Calculated properties

rhombohedral CoPtNiSi3 (R3m, rhombohedral) was studied in DFT (PBEsol), where its average volume per atom equals 13.4 A^3/atom. monoclinic Ta2Nb2Se3S3 (Pm, monoclinic) was studied in DFT (PBEsol), where its K0 equals 94 GPa. Within HLE16, a (010)-oriented surface of orthorhombic Ga2AlPAs2 (Imm2, orthorhombic) (film 11.9 angstroms in thickness) is found to have a calculated bandgap of 1.97 eV. MgCd2ZnTe2S2 (Cmm2) was studied in DFT (LDA), where its average volume per atom equals 26.6 A^3/atom. Within DFT (PBEsol), monoclinic Cu2HfSSe2 (C2/m, monoclinic) is found to have a calculated Eg (direct) of 0.628 eV. Within DFT (r2SCAN), tetragonal Pt5Cu (P4/mmm, tetragonal) is found to have a lattice parameter along the a axis of 2.768 Å and a length of lattice vector c of 11.50 Å. monoclinic Al8As3PSb4 (C2, monoclinic) was studied in DSH, where its calculated bandgap equals 1.86 eV. Within hybrid DFT (HSE06), a (11-20)-oriented surface of rhombohedral In5N2PAs2 (R3m, rhombohedral) (film 7.9 angstroms in thickness) is found to have an electron affinity χ of 4.39 eV.